Computed values

With MACE-MPA-0 (machine-learned potential), we obtain for Zr<sub>4</sub>ZnC<sub>2</sub>Bi (No. 187) (remark: without LO-TO splitting) a top zone-centre optical mode of 437 cm-1. With DFT (PBEsol), we obtain for In<sub>4</sub>SnSe<sub>8</sub> (No. 160) (-1.5% uniaxial strain parallel to [1-100]) a mean density of states in a window of roughly ±0.4 eV centred on E<sub>F</sub> of 0.363 states/eV per atom, a strain energy of 0.661 meV/atom and a σ<sub>uniaxial</sub> (tensile > 0) of -0.501 GPa.